Computed values

orthorhombic MgZnSe2 (Pmc2_1), Mg_i, in the growth that favours it most
functional: r2SCAN+rVV10 with HSE06 band edges
remark: further charges may be stable
formation energy at the VBM for charge state +2: -1.66 eV

tetragonal HfSiO4 (I4_1/amd), F_O–Va_O pair
functional: HSE
E_bind (EF at the VBM, positive = bound): 0.27 eV
E_bind (EF at midgap, positive = bound): 0.48 eV
E_bind (neutral defects, positive = bound): 1.03 eV

BaZn2(PO4)2 (P21/c), interstitial Zn
functional: DD-RSH-CAM
remark: further charges may be stable
(2+/0) level relative to the valence band maximum: 5.56 eV
(2+/0) level's depth below the conduction band minimum: 3.33 eV

SrNH (Pnma), self-trapped electron
functional: r²SCAN
remark: no self-trapped carrier was found
energy gain upon self-trapping: 0.00 eV

hexagonal Y5Ge3(10-11) surface (P6_3/mcm), terminated by half a plane of Y over Ge
functional: r²SCAN
surface relaxation Δz of the outer Y atoms (relative to the slab center, outward positive): -0.30 Å

Nd2BiN (P4/nmm), (001) surface, ending in Nd over Bi
functional: r2SCAN+rVV10
isotropic surface stress f (tensile positive): 0.6 N/m

Ag2WSe4 (I-42m)
functional: r2SCAN+rVV10
exfoliation energy: 19.5 meV/Å²
E_exfol/atom: 100 meV atom⁻¹
single-layer ionization energy (IE): 5.31 eV

monoclinic LuBiO3 (C2/c), Sn_Bi
functional: DD-RSH-CAM
(1+/1-) level relative to the valence band maximum: 3.12 eV
(1+/1-) level's depth below the conduction band minimum: 1.78 eV

monoclinic MgAu2F8 (P2_1/c), S_F, site 4e at 0.43 0.7 0.28
functional: r2SCAN with HSE06 band edges
emission FWHM at 300 K for hole capture in charge state -1: 0.53 eV

hexagonal La2In(10-10) surface (P-6m2), terminated by LaIn over LaIn
functional: r²SCAN
electron work function: 2.90 eV

rhombohedral K2SrCr2O8(01-15) surface (R-3m), terminated by O over 2 O
functional: r²SCAN
isotropic surface stress f (tensile positive): 0.3 N/m

kagome Fe3Sn2, dilute limit of Si doping
functional: r²SCAN
remark: it replaces Sn
solution energy referenced to the solute chemical potential at saturation: 0.68 eV
volume change ΔV: -8.2 Å³ per solute atom
μ_solute: -0.2 μB